With PET-OMat-S (machine-learned potential), we obtain for Y2ScGaN4 in R-3m a shear modulus (Hill average) of 62.57 GPa, a Young's modulus (Hill average) of 167.0 GPa, an elastic constant C11 of 301.3 GPa, an elastic constant C12 of 125.1 GPa, an elastic constant C13 of 81.47 GPa and an elastic constant C33 of 334.6 GPa.
Calculations on Cu3Au-type Ni3Pt with PBE (remark: doubtful) yield a mean Fermi velocity of 2.274 10⁵ m/s.
Calculations on monoclinic GeSiN2O in No. 8 (uniaxial strain ε = +1% along [010]) with PBE yield a computed smallest direct gap of 3.348 eV.
Calculations on tetragonal TiHfPb2O6 in No. 99 with MACE-MPA-0 (machine-learned potential) yield a formation energy of -2.58 eV/atom.